First-principles data

Hf2S in P63/mmc, (10-10) surface, 8.8 Å film
functional: DFT-PBE
E_vac − EF: 3.94 eV

Mg2SiGeN4 in #7
functional: PBE0@PBE
calculated bandgap: 5.75 eV

Sn2GeSi3N8 in #6, Al(Si) defect (site 3 of 3), sublattice concentration 1/6
functional: DFT-PBE
remark: doubtful: the moment doesn't fit the electron count, so bands are partly filled on this k-mesh
net spin magnetization integrated over the cell: 0.755 μ_B
maximum atom-resolved spin moment: 0.134 μ_B

rock-salt TiN in Fm-3m, O substituting for N, 1 in 16
functional: DFT-PBE
N(E) within ~0.4 eV of EF: 0.398 states/eV per atom